When TiGeSi [Fdd2, #43] (biaxially strained by +1.6% in the (001) plane) is calculated with DFT (PBE), the density of states within about 0.2 eV of the Fermi level is 0.376 states/eV per atom, the energy relative to the unstrained cell is 8.641 meV/atom and the mean in-plane stress, positive in tension is 5.470 GPa.
When ordered Zr₀.₅Ti₀.₅Si [P2₁/m, #11] (biaxially strained by +1% in the (100) plane) is calculated with DFT (PBE), the density of states within about 0.2 eV of the Fermi level is 0.306 states/eV per atom, the energy relative to the unstrained cell is 2.846 meV/atom and the mean in-plane stress, positive in tension is 2.865 GPa.
When NaCl-type InP is calculated with rSCAN, the density of states within about 0.2 eV of the Fermi level is 0.493 states/eV per atom, the mean Fermi velocity is 7.107 10⁵ m/s, the shear modulus (Hill average) is 42.49 GPa, the Young's modulus (Hill average) is 109.3 GPa and the energy relative to the zinc blende structure is 284.9 meV/atom. When InP (F-43m) is measured, the shear modulus is 34 GPa and the Young's modulus is 86 GPa.
We ran WC on NiRu [Pm3̄m, #221] and found that its density of states within about 0.2 eV of the Fermi level is 1.146 states/eV per atom and its mean Fermi velocity is 4.186 10⁵ m/s.
When Ta₄BC [I422, #97] (shear strain of +6.75% between the [001] and [100] directions) is calculated with DFT (PBE), the density of states within about 0.2 eV of the Fermi level is 0.511 states/eV per atom, the energy relative to the unstrained cell is 28.33 meV/atom and the shear stress is 10.10 GPa.
When GaIn₂N₂Sb [P3m1, #156] is calculated with DFT (PBE), the density of states within about 0.2 eV of the Fermi level is 0.209 states/eV per atom.
When L10 CuAu is calculated with DFT (PBE), the density of states within about 0.2 eV of the Fermi level is 0.315 states/eV per atom and the mean Fermi velocity is 11.12 10⁵ m/s.
We ran SCAN on PbCuPF [P4/mmm] (on the lattice of SnCuPF) and found that its density of states within about 0.2 eV of the Fermi level is 0.152 states/eV per atom and its mean Fermi velocity is 12.59 10⁵ m/s.